* ZrCp(NMe2)3 adsorbed on bare Si(100), with buckled dimers (p(2×2)), coverage 0.85 per nm², intact: r2SCAN+rVV10 (remark: partly dissociated, with a bond stretched by over 18%) shortest Zr_ads–Si_surf bond distance 3.10 Å, shortest N_ads–Si_surf bond distance 1.87 Å, largest change in Zr-N bond length on adsorption 0.405 Å, largest change in Zr-C bond length on adsorption 0.066 Å, largest change in C-N bond length on adsorption 0.038 Å
* ZrBr4 adsorbed on Si-terminated ZrSi2(021) (axes c < a < b): rev-vdW-DF2 smallest bond length between Zr of the adsorbate and Si of the surface 2.82 Å, shortest Zr_ads–Zr_surf distance 3.71 Å, smallest bond length between Br of the adsorbate and Zr of the surface 2.84 Å, longest Zr–Br bond in the adsorbed species 2.67 Å